Computed values

We ran DFT-PBEsol on Mg substituting for Sn in CaGa2Sn (Pnma) (1 in 8) and found that its density of states within about 0.4 eV of the Fermi energy is 0.286 states/eV per atom.
We ran DFT-r2SCAN on Ni substituting for Fe in FeCoAl2 (I41/amd) (25% Ni) (remark: doubtful: the cells may be in different spin or electronic states, so their differences needn't come from the stated change) and found that its density of states within about 0.4 eV of the Fermi energy is 0.499 states/eV per atom, its spin polarisation in the vicinity of the Fermi level is -1.05 %, its total magnetization of the cell is 0.438 μ_B and its maximum local spin moment is 0.561 μ_B.